Relaxed structures from a DFT study of randomly placed Ge atoms on Mo sites in Mo (Im-3m); 6.0 per 100 lattice sites

They can include metastable forms, forms that only their symmetry keeps from distorting, and reference structures, such as a clean host or a free molecule. Many lattices were held, and may come from another functional. Learned potentials proposed many of the starting structures, and made any amorphous part.

A periodic cell (12 Ge and 188 Mo atoms), relaxed in PBEsol with the lattice free:
200
Lattice="-3.1202 -6.2428 -12.4721 3.1171 -12.4617 6.2249 -14.0234 -1.556 4.6704" pbc="T T T"
Mo -4.681 -7.843 -10.915
Mo -3.115 -6.248 -9.366
Mo -3.103 -9.357 -9.33
Mo -6.258 -9.347 -9.345
Mo -6.228 -6.269 -9.34
Mo -1.553 -14.018 -7.767
Mo -7.812 -10.939 -7.789
Mo -4.673 -10.906 -7.819
Mo -1.553 -10.918 -7.788
Mo -14.028 -7.833 -7.797
Mo -10.906 -7.799 -7.806
Mo -7.793 -7.819 -7.787
Mo -4.677 -7.775 -7.792
Mo -1.564 -7.795 -7.795
Mo -4.679 -4.655 -7.8
Mo -3.107 -15.588 -6.293
Mo -0.003 -18.701 -6.244
Mo -6.241 -15.59 -6.246
Mo -12.482 -12.51 -6.248
Mo -9.38 -12.456 -6.234
Mo -6.227 -12.45 -6.22
Mo -3.119 -12.468 -6.241
Mo -12.457 -9.356 -6.222
Mo -9.355 -9.353 -6.226
Mo -3.121 -9.354 -6.222
Mo -15.599 -9.34 -6.231
Mo -6.245 -9.35 -6.244
Mo -12.491 -6.251 -6.25
Mo -9.34 -6.25 -6.225
Mo -6.235 -6.243 -6.23
Mo -3.114 -6.23 -6.247
Mo -7.768 -17.157 -4.669
Ge -4.685 -17.153 -4.709
Mo -1.59 -17.179 -4.696
Mo -4.684 -14.067 -4.687
Mo -14.022 -14.027 -4.698
Mo -10.919 -14.022 -4.687
Mo -7.802 -14.027 -4.721
Mo -1.559 -14.039 -4.663
Mo -14.015 -10.915 -4.719
Mo -10.903 -10.901 -4.687
Mo -7.791 -10.904 -4.672
Mo -4.672 -10.932 -4.694
Mo -1.568 -10.918 -4.686
Mo -14.028 -7.79 -4.674
Mo -10.909 -7.778 -4.691
Mo -7.79 -7.792 -4.683
Mo -4.679 -7.798 -4.679
Mo -1.546 -7.806 -4.69
Mo -7.807 -4.675 -4.702
Mo -4.688 -4.675 -4.69
Mo -1.538 -4.677 -4.66
Mo -3.138 -15.606 -3.162
Mo 0.02 -15.615 -3.155
Mo -9.36 -18.7 -3.136
Mo -6.264 -18.724 -3.11
Mo -12.467 -15.579 -3.126
Mo -9.359 -15.596 -3.129
Mo -6.26 -15.581 -3.116
Mo -12.471 -12.467 -3.129
Mo -9.354 -12.489 -3.13
Mo -6.235 -12.473 -3.126
Mo -3.13 -12.451 -3.141
Mo 0.002 -12.463 -3.123
Mo -9.358 -9.365 -3.094
Mo -12.479 -9.345 -3.114
Mo -6.229 -9.347 -3.128
Mo -3.108 -9.34 -3.111
Mo -12.489 -6.25 -3.105
Mo -15.584 -6.243 -3.115
Mo -9.342 -6.24 -3.061
Mo -6.232 -6.23 -3.123
Mo -3.14 -6.248 -3.146
Mo -6.226 -3.109 -3.113
Mo -3.131 -3.079 -3.144
Mo -14.027 -17.152 -1.574
Mo -10.918 -17.166 -1.576
Mo -4.684 -17.162 -1.612
Ge -1.608 -14.089 -1.628
Mo -14.026 -14.034 -1.572
Mo -10.91 -14.044 -1.575
Mo -7.774 -14.032 -1.593
Mo -4.652 -14.033 -1.57
Mo -14.028 -10.909 -1.582
Mo -10.921 -10.945 -1.592
Mo -7.766 -10.936 -1.577
Mo -4.669 -10.911 -1.569
Mo -1.565 -10.872 -1.568
Mo -14.021 -7.785 -1.569
Mo -10.917 -7.794 -1.579
Mo -7.766 -7.795 -1.577
Mo -1.552 -7.766 -1.567
Mo -14.029 -4.671 -1.567
Mo -10.926 -4.66 -1.589
Mo -7.755 -4.652 -1.579
Mo -4.642 -4.668 -1.572
Ge -1.559 -4.67 -1.627
Mo -1.558 -1.594 -1.561
Mo -7.803 -17.145 -1.54
Mo -4.666 -7.79 -1.542
Mo -12.499 -18.701 -0.03
Mo -12.468 -15.589 -0.011
Mo -9.369 -15.556 -0.032
Mo -6.229 -15.568 -0.026
Mo -3.131 -15.598 -0.001
Mo 0.001 -15.574 -0.017
Mo -12.481 -12.478 -0.007
Mo -6.221 -12.476 -0.011
Mo -9.358 -12.444 0.003
Mo -3.107 -12.448 -0.008
Ge 0.043 -12.405 0.044
Mo -12.435 -9.353 0.001
Ge -9.338 -9.41 -0.009
Mo -6.252 -9.356 -0.009
Mo 0.001 -9.368 0.027
Mo -3.131 -9.34 -0.003
Mo 0.012 -6.263 -0.018
Mo -12.432 -6.211 -0.012
Ge -9.337 -6.174 -0.003
Mo -6.26 -6.23 -0.011
Mo -3.148 -6.249 -0.016
Mo -9.349 -3.135 -0.006
Mo -6.234 -3.109 -0.008
Mo -3.124 -3.117 -0.005
Mo 0.023 -3.103 -0.01
Mo -10.883 -17.13 1.545
Mo -7.789 -14.054 1.538
Mo -10.912 -14.02 1.545
Mo -1.564 -14.015 1.54
Mo -4.67 -10.907 1.54
Mo -14.008 -7.807 1.518
Mo -1.565 -7.742 1.547
Mo -14.003 -4.663 1.514
Ge -7.792 -17.137 1.56
Mo -4.67 -14.017 1.554
Mo 1.571 -14.019 1.56
Mo -14.012 -10.897 1.567
Mo -10.918 -10.936 1.562
Mo -7.765 -10.949 1.567
Mo -1.578 -10.88 1.568
Mo -10.916 -7.795 1.566
Mo -7.769 -7.797 1.565
Mo -4.664 -7.788 1.576
Mo -10.917 -4.657 1.576
Mo -7.749 -4.661 1.57
Mo -4.637 -4.656 1.557
Ge -1.561 -4.696 1.613
Mo -7.795 -1.571 1.557
Mo -4.681 -1.533 1.553
Mo -12.469 -15.585 3.096
Mo -9.372 -15.572 3.114
Mo -6.216 -15.56 3.108
Mo -9.344 -12.465 3.139
Mo -6.226 -12.468 3.102
Mo -3.125 -12.465 3.104
Mo -12.454 -12.439 3.102
Mo 0.002 -12.43 3.084
Mo -6.241 -9.361 3.094
Mo -3.092 -9.36 3.092
Mo -12.463 -9.336 3.112
Mo -9.359 -9.348 3.067
Ge 0.003 -9.331 3.121
Mo -12.504 -6.252 3.098
Mo 0.021 -6.277 3.131
Mo -9.353 -6.229 3.054
Mo -6.254 -6.225 3.1
Mo -3.127 -6.234 3.12
Mo -12.49 -3.109 3.097
Mo -9.338 -3.09 3.104
Mo -6.237 -3.117 3.113
Mo -7.774 -14.025 4.645
Mo -10.91 -10.863 4.649
Mo -10.933 -14.027 4.655
Mo -4.659 -14.005 4.668
Mo -1.557 -14.028 4.655
Mo -7.775 -10.894 4.652
Mo -4.674 -10.885 4.659
Mo -1.562 -10.923 4.705
Mo 1.571 -10.938 4.686
Mo -10.893 -7.76 4.664
Mo -7.765 -7.79 4.669
Ge -4.67 -7.79 4.668
Mo -1.602 -7.783 4.689
Ge -10.923 -4.679 4.659
Mo -7.821 -4.671 4.672
Mo -9.353 -15.545 6.215
Ge -9.355 -12.455 6.227
Mo -6.262 -12.482 6.215
Mo -3.139 -12.483 6.21
Mo 0.018 -12.485 6.195
Mo -12.399 -12.426 6.239
Mo -9.354 -9.375 6.2
Mo -6.257 -9.355 6.234
Mo -12.452 -9.318 6.211
Mo -12.511 -6.237 6.238
Mo -10.911 -14.036 7.795
Mo -7.777 -14.021 7.789
Mo -10.933 -10.888 7.799
Mo -7.774 -10.88 7.789
Mo -9.352 -12.467 9.324

A periodic cell (12 Ge and 188 Mo atoms), relaxed in PBEsol with the lattice free:
200
Lattice="-0.001 -6.2223 -12.4711 -12.4735 -6.2405 3.1259 -6.2276 12.4651 -6.2464" pbc="T T T"
Mo -7.806 4.673 -17.155
Mo -15.542 0.003 -15.567
Mo -12.463 3.064 -15.572
Mo -9.322 3.082 -15.583
Mo -6.214 3.118 -15.598
Mo -6.234 6.236 -15.61
Ge -12.465 0 -15.528
Mo -17.17 -1.557 -14.039
Mo -14.054 -1.585 -14.003
Mo -10.889 -1.581 -14.006
Mo -4.661 -1.576 -14.049
Mo -7.784 -1.541 -14.039
Mo -4.67 1.542 -14.036
Mo -17.145 1.561 -14.028
Mo -14.038 1.569 -14.004
Mo -10.888 1.561 -13.997
Mo -7.781 1.56 -14.035
Mo -10.901 4.67 -14.049
Mo -7.78 4.679 -14.034
Mo -4.666 4.667 -14.037
Mo -12.468 -6.241 -12.455
Mo -3.15 -6.22 -12.457
Mo -15.576 -3.122 -12.478
Mo -12.452 -3.13 -12.464
Mo -9.348 -3.116 -12.471
Mo -6.243 -3.106 -12.469
Mo -3.098 -3.086 -12.467
Mo -15.592 -0.012 -12.462
Mo -12.468 -0.003 -12.486
Mo -9.34 -0.009 -12.469
Mo -6.224 -0.003 -12.467
Mo -3.102 0.01 -12.475
Mo -15.58 3.118 -12.47
Mo -12.467 3.125 -12.467
Mo -9.343 3.115 -12.462
Mo -6.235 3.117 -12.478
Mo -9.342 6.236 -12.478
Mo -6.242 6.221 -12.504
Ge -4.636 -7.859 -10.86
Mo -14.022 -7.787 -10.906
Mo -10.903 -7.823 -10.918
Mo -7.788 -7.807 -10.896
Mo -14.023 -4.677 -10.917
Mo -10.912 -4.692 -10.912
Mo -7.805 -4.679 -10.899
Mo -4.674 -4.677 -10.927
Mo -1.562 -4.678 -10.917
Mo -14.03 -1.56 -10.901
Mo -10.905 -1.569 -10.904
Mo -7.787 -1.562 -10.921
Mo -4.665 -1.552 -10.907
Mo -1.555 -1.564 -10.92
Mo -17.156 1.55 -10.908
Mo -14.025 1.561 -10.913
Mo -10.901 1.559 -10.904
Mo -7.785 1.557 -10.925
Mo -4.67 1.576 -10.916
Mo -14.03 4.685 -10.923
Mo -10.911 4.674 -10.938
Mo -7.797 4.674 -10.918
Mo -4.675 4.713 -10.896
Mo -7.761 7.782 -10.942
Mo -9.348 -6.235 -9.357
Mo -15.585 -3.118 -9.357
Mo -9.341 -3.124 -9.36
Mo -15.574 -0.009 -9.372
Mo -12.47 -0.002 -9.361
Mo -6.238 -0.002 -9.351
Mo -3.126 -0.001 -9.363
Mo -15.568 3.139 -9.377
Mo -12.457 3.118 -9.363
Mo -9.349 3.141 -9.355
Mo -6.248 3.105 -9.367
Mo -9.356 6.27 -9.366
Mo -6.266 6.25 -9.37
Mo -12.468 -9.347 -9.325
Mo -9.324 -9.318 -9.315
Mo -12.464 -6.24 -9.344
Mo -6.242 -6.25 -9.347
Mo -3.104 -6.222 -9.329
Mo -12.462 -3.122 -9.348
Mo -6.232 -3.115 -9.348
Mo -3.118 -3.114 -9.347
Mo -9.356 0.008 -9.338
Mo -12.478 6.245 -9.33
Mo -6.279 9.394 -9.35
Mo -10.918 -7.783 -7.792
Mo -7.8 -7.796 -7.785
Mo -14.03 -4.687 -7.791
Mo -10.908 -4.668 -7.794
Mo -7.791 -4.686 -7.783
Mo -4.679 -4.679 -7.809
Mo -1.569 -4.675 -7.807
Mo -14.02 -1.561 -7.791
Mo -7.786 -1.564 -7.805
Mo -1.559 -1.55 -7.808
Mo -10.916 -1.549 -7.789
Mo -4.676 -1.548 -7.795
Ge -17.151 1.568 -7.794
Mo -14.054 1.564 -7.788
Mo -10.931 1.563 -7.799
Mo -7.797 1.569 -7.81
Mo -4.668 1.584 -7.787
Mo -17.152 4.647 -7.808
Mo -14.053 4.665 -7.83
Mo -10.878 4.661 -7.828
Mo -7.759 4.691 -7.799
Ge -4.676 4.697 -7.809
Mo -10.901 7.805 -7.814
Mo -7.781 7.798 -7.785
Mo -3.124 0.007 -6.251
Ge -12.467 6.24 -6.303
Mo -9.337 9.33 -6.267
Mo -12.479 -9.346 -6.229
Mo -12.469 -6.22 -6.204
Mo -9.347 -6.234 -6.227
Mo -6.225 -6.216 -6.223
Mo -15.569 -3.13 -6.242
Mo -12.465 -3.101 -6.232
Mo -9.357 -3.117 -6.235
Mo -6.243 -3.102 -6.233
Mo -3.132 -3.11 -6.227
Mo -15.544 0.01 -6.237
Mo -12.462 0.027 -6.244
Mo -9.346 0.011 -6.215
Mo -6.23 0.002 -6.238
Mo -15.593 3.139 -6.223
Mo -9.358 3.13 -6.233
Mo -6.245 3.11 -6.235
Mo -3.095 3.108 -6.229
Mo -12.475 3.157 -6.244
Mo -15.542 6.228 -6.234
Mo -9.387 6.24 -6.248
Mo -6.266 6.255 -6.231
Mo -6.234 9.352 -6.245
Mo -10.916 -7.785 -4.668
Mo -14.023 -4.671 -4.669
Mo -10.915 -4.674 -4.673
Mo -7.801 -4.668 -4.67
Mo -4.685 -4.682 -4.701
Mo -10.94 -1.557 -4.682
Mo -7.776 -1.556 -4.704
Mo -1.586 -1.561 -4.718
Mo -14.058 -1.55 -4.668
Mo -4.696 -1.544 -4.686
Mo -17.137 1.548 -4.703
Mo -14.02 1.566 -4.669
Mo -10.915 1.578 -4.699
Mo -7.768 1.592 -4.713
Mo -4.674 1.557 -4.664
Mo -1.583 1.563 -4.694
Mo -17.15 4.668 -4.681
Mo -14.041 4.656 -4.68
Mo -10.892 4.678 -4.682
Mo -7.782 4.682 -4.684
Mo -4.646 4.675 -4.718
Mo -14.045 7.779 -4.677
Mo -10.908 7.802 -4.666
Mo -7.788 7.783 -4.685
Mo -4.675 7.796 -4.695
Ge -9.303 0.041 -3.165
Mo -12.477 -9.345 -3.13
Mo -12.489 -6.243 -3.088
Mo -9.372 -6.221 -3.114
Mo -12.472 -3.146 -3.116
Mo -9.335 -3.111 -3.124
Mo -6.215 -3.103 -3.117
Ge -3.129 -3.101 -3.103
Mo -15.572 0.027 -3.107
Mo -12.46 0.02 -3.13
Mo -6.25 0.007 -3.123
Mo -3.112 -0.025 -3.133
Mo -15.591 3.12 -3.125
Mo -12.469 3.15 -3.121
Mo -9.349 3.096 -3.127
Mo -6.231 3.149 -3.139
Mo -3.096 3.137 -3.149
Mo -18.697 6.216 -3.128
Mo -9.37 6.199 -3.12
Mo -6.242 6.24 -3.128
Mo -7.818 -4.66 -1.579
Mo -13.992 -1.567 -1.551
Mo -7.845 -1.584 -1.554
Mo -14.029 1.536 -1.559
Mo -10.914 1.555 -1.562
Mo -7.777 1.596 -1.578
Ge -4.623 1.614 -1.61
Mo -1.605 1.565 -1.553
Mo -10.911 -4.674 -1.545
Ge -10.948 -1.629 -1.507
Mo -4.718 -1.522 -1.524
Mo -1.574 -1.544 -1.524
Ge -12.533 -6.276 -0.021
Mo -12.497 -3.171 0.026
Mo -6.236 -3.168 0.008
Mo -9.322 -3.128 0.025
Mo -15.58 -0.004 0.001
Mo -9.332 -0.004 -0.01
Ge -6.3 -0.022 -0.017
Ge -10.848 -4.648 1.623

A periodic cell (12 Ge and 188 Mo atoms), relaxed in PBEsol with the lattice free:
200
Lattice="-0.0046 12.4798 6.2485 0.0014 6.2245 -12.4659 -15.5768 0.004 0.0037" pbc="T T T"
Mo -1.561 7.745 -10.932
Mo -13.985 7.754 -10.94
Mo -10.884 7.782 -10.905
Mo -7.782 7.788 -10.908
Mo -4.675 7.814 -10.896
Ge -15.528 9.276 -9.409
Mo -15.565 6.249 -9.34
Mo -12.456 6.227 -9.341
Mo -9.352 6.216 -9.343
Mo -6.233 6.228 -9.316
Mo -3.11 6.226 -9.346
Mo -12.478 9.34 -9.337
Mo -9.367 9.338 -9.339
Mo -6.251 9.332 -9.321
Mo -3.109 9.305 -9.341
Mo -0.013 12.447 -9.346
Mo -9.35 12.455 -9.329
Mo -6.252 12.485 -9.319
Mo -14.032 4.688 -7.796
Mo -10.893 4.703 -7.793
Mo -7.798 4.665 -7.805
Mo -4.66 4.658 -7.784
Mo -1.554 4.694 -7.772
Mo -13.998 7.766 -7.788
Mo -10.9 7.8 -7.789
Mo -7.802 7.805 -7.79
Mo -4.659 7.803 -7.782
Mo -1.56 7.781 -7.777
Mo -14.022 10.886 -7.79
Mo -10.907 10.903 -7.787
Mo -7.777 10.915 -7.787
Mo -4.662 10.918 -7.795
Ge -1.621 10.903 -7.791
Mo -14.023 14.009 -7.81
Mo -10.891 14.003 -7.804
Mo -7.786 14.025 -7.783
Mo -4.675 14.032 -7.789
Mo -1.549 14.014 -7.767
Mo -15.545 3.114 -6.214
Ge -12.458 3.121 -6.234
Mo -9.384 3.112 -6.22
Mo -6.247 3.139 -6.229
Mo -3.101 3.116 -6.228
Mo -12.447 6.224 -6.206
Mo -9.324 6.238 -6.219
Ge -6.227 6.242 -6.209
Mo -3.139 6.238 -6.234
Mo -0.017 6.241 -6.22
Mo -6.241 9.332 -6.22
Mo -15.574 9.361 -6.235
Mo -12.458 9.356 -6.224
Mo -9.356 9.357 -6.232
Mo -3.128 9.354 -6.223
Ge -15.502 12.492 -6.2
Mo -12.487 12.494 -6.247
Mo -9.371 12.472 -6.199
Mo -6.237 12.455 -6.223
Mo -3.13 12.489 -6.202
Mo -15.535 15.593 -6.214
Ge -12.463 15.58 -6.215
Mo -9.384 15.594 -6.22
Mo -6.251 15.584 -6.219
Mo -3.125 15.615 -6.22
Mo -12.464 18.694 -6.218
Mo -6.234 18.692 -6.202
Mo -3.117 18.702 -6.215
Mo -14.038 4.706 -4.659
Mo -7.8 4.665 -4.66
Mo -1.55 4.686 -4.67
Mo -14.024 7.801 -4.67
Mo -10.913 7.797 -4.668
Mo -7.807 7.801 -4.653
Mo -1.556 7.804 -4.668
Mo -10.917 10.888 -4.679
Mo -7.772 10.914 -4.69
Mo -4.673 10.924 -4.686
Mo -1.56 10.93 -4.672
Mo -10.909 14.027 -4.668
Mo -7.751 14.044 -4.677
Mo -4.656 14.041 -4.658
Mo -10.892 17.164 -4.651
Mo -7.79 17.153 -4.654
Mo -4.682 17.175 -4.66
Mo -10.886 4.695 -4.648
Mo -4.657 4.665 -4.624
Mo -4.659 7.822 -4.633
Mo -14.007 10.907 -4.649
Mo -14.023 14.038 -4.624
Ge -1.605 14.091 -4.596
Mo -1.565 17.125 -4.65
Mo -14.029 17.161 -4.65
Mo -15.574 3.121 -3.089
Mo -12.455 3.115 -3.14
Mo -9.347 3.125 -3.106
Mo -6.253 3.088 -3.134
Mo -3.084 3.086 -3.14
Mo -12.467 6.242 -3.066
Mo -6.254 6.24 -3.141
Mo -3.096 6.243 -3.133
Mo -0.005 6.241 -3.11
Mo -9.351 6.254 -3.101
Mo -12.476 9.36 -3.113
Mo -9.364 9.378 -3.111
Mo -6.249 9.383 -3.126
Mo -3.095 9.384 -3.131
Mo -0.002 9.358 -3.122
Mo -15.553 12.48 -3.094
Mo -12.428 12.471 -3.109
Ge -9.359 12.484 -3.108
Mo -6.264 12.484 -3.104
Mo -3.149 12.481 -3.08
Mo -15.577 15.633 -3.07
Mo -12.46 15.597 -3.088
Mo -9.354 15.562 -3.098
Mo -6.242 15.599 -3.095
Mo -3.151 15.626 -3.066
Mo -1.548 1.544 -1.564
Mo -14.021 1.552 -1.559
Mo -10.902 1.555 -1.551
Mo -7.794 1.557 -1.557
Mo -4.667 1.575 -1.555
Ge -4.671 4.622 -1.617
Mo -14.057 4.665 -1.568
Mo -10.869 4.664 -1.56
Mo -7.746 4.676 -1.559
Mo -1.6 4.67 -1.562
Mo -14.054 7.821 -1.563
Mo -10.866 7.802 -1.561
Ge -4.679 7.86 -1.554
Mo -4.671 10.902 -1.559
Mo -1.557 10.919 -1.55
Mo -1.565 14.047 -1.564
Mo -7.747 7.796 -1.543
Mo -1.601 7.797 -1.544
Mo -14.032 10.927 -1.547
Mo -10.93 10.902 -1.534
Mo -7.779 10.901 -1.535
Mo -14.036 14.029 -1.539
Mo -10.902 14.035 -1.53
Mo -7.77 14.046 -1.532
Mo -4.676 14.02 -1.538
Mo -9.345 0.012 0.002
Mo -12.459 3.131 -0.009
Mo -9.344 3.122 0.007
Mo -6.248 3.094 0.016
Mo -3.097 3.092 0.006
Mo -0.002 3.107 0.019
Mo -15.562 6.233 0.016
Ge -12.472 6.232 0.01
Mo -9.368 6.236 0.01
Mo -6.261 6.24 -0.006
Mo -3.091 6.231 -0.006
Mo -12.467 9.347 0.021
Mo -0.008 9.346 0.001
Mo -9.348 9.35 0.01
Mo -6.256 9.38 0.027
Mo -3.097 9.381 0.025
Mo -12.471 12.479 0.011
Mo -9.352 12.465 -0.011
Mo -6.232 12.493 0.017
Mo -3.117 12.481 0.021
Mo -0.004 12.457 0.003
Mo -4.668 7.751 1.536
Mo -14.044 4.667 1.554
Mo -10.872 4.673 1.571
Mo -7.749 4.682 1.565
Ge -4.671 4.682 1.619
Mo -1.607 4.677 1.55
Mo -14.046 7.799 1.576
Mo -10.892 7.815 1.575
Mo -7.785 7.797 1.566
Mo -1.563 7.787 1.573
Mo -14.025 10.907 1.565
Mo -10.9 10.921 1.565
Mo -7.792 10.918 1.576
Mo -4.675 10.902 1.568
Mo -1.556 10.909 1.573
Mo -14.038 14.022 1.594
Mo -10.895 14.029 1.601
Mo -7.786 14.029 1.569
Mo -4.676 14.024 1.565
Mo -1.566 14.031 1.554
Mo -12.468 6.232 3.088
Mo -3.112 6.267 3.14
Mo -0.007 9.345 3.116
Mo -9.352 9.36 3.123
Mo -6.233 9.358 3.134
Mo -3.116 9.351 3.124
Mo -15.574 12.473 3.132
Mo -12.465 12.471 3.129
Mo -9.356 12.485 3.118
Mo -6.242 12.474 3.128
Mo -3.113 12.464 3.134
Mo -12.47 9.353 3.155
Mo -14.037 10.932 4.667
Mo -10.886 10.926 4.665
Mo -7.775 10.918 4.695
Mo -4.669 10.926 4.689
Mo -1.567 10.902 4.69
Mo -0.01 12.473 6.242
